optB88-vdW//r2SCAN+rVV10 predicts that an inhibitor layer of benzaldehyde (bound by benzaldehyde + H* → C7H7O*) on amorphous Si3N4 with 4.3 NH2 and 4.3 NH per nm² (1.16 nm² cell) (remark: r2SCAN+rVV10 missed its lab check on layers' densities and losses; one patch of a glass that a learned potential made; the slab has a lower form; this layer may not form) has a stepwise reaction energy per added molecule for a coverage increase from 0 to 0.9 molecules/nm² of -0.98 eV, a stepwise reaction energy per added molecule for a coverage increase from 0.9 to 1.7 molecules/nm² of -0.91 eV, a stepwise reaction energy per added molecule for a coverage increase from 1.7 to 2.6 molecules/nm² of -0.87 eV, a stepwise reaction energy per added molecule for a coverage increase from 2.6 to 3.4 molecules/nm² of -0.93 eV, a stepwise reaction energy per added molecule for a coverage increase from 3.4 to 4.3 molecules/nm² of -0.86 eV and a stepwise reaction energy per added molecule for a coverage increase from 4.3 to 5.2 molecules/nm² of 0.86 eV. RPBE//r2SCAN+rVV10 gives an inhibitor layer of acetylacetone (enol) (bound by Hacac → C5H7O2* + ½ H2) on bare W(110) surface (supercell area of 1.48 nm²) (remark: r2SCAN+rVV10 missed its lab check on layers' densities and losses; this form may be reached only by further steps) a stepwise reaction energy per added molecule for a coverage increase from 0 to 0.7 molecules/nm² of -1.22 eV, a stepwise reaction energy per added molecule for a coverage increase from 0.7 to 1.3 molecules/nm² of -1.09 eV, a stepwise reaction energy per added molecule for a coverage increase from 1.3 to 2 molecules/nm² of -1.21 eV, a stepwise reaction energy per added molecule for a coverage increase from 2 to 2.7 molecules/nm² of 0.33 eV and a stepwise reaction energy per added molecule for a coverage increase from 2.7 to 3.4 molecules/nm² of 1.77 eV. rev-vdW-DF2 gives an ordered monolayer of the aminosilane C6H17NSi (O-H* + R-SiMe2(NMe2) → O-SiMe2R* + HNMe2, R = ethyl) on hydroxylated (0001) surface of α-quartz SiO₂ (geminal silanols, 9.7 OH/nm²) (remark: not checked against measurements; a small difference, which magnifies errors) an energy change per molecule added on taking the packing density from 1.95 to 2.44 per nm² (negative if energy is released) of -0.7 eV and an energy change per molecule added on taking the packing density from 2.44 to 3.25 per nm² (negative if energy is released) of 0.7 eV. BEEF-vdW on rev-vdW-DF2 geometries gives an ordered monolayer of the phosphonic acid C12H27O3P (R-PO(OH)2 → RPO3H* + H*, R = dodecyl, H* on a surface anion) on bare rutile TiO2(110) (remark: not checked against measurements; sensitive to the slab's thickness; a small difference, which magnifies errors; at one density or more, protons moved, so the layer isn't quite the equation's product) an energy change per molecule added on taking the packing density from 2.61 to 3.49 per nm² (negative if energy is released) of -1.9 eV.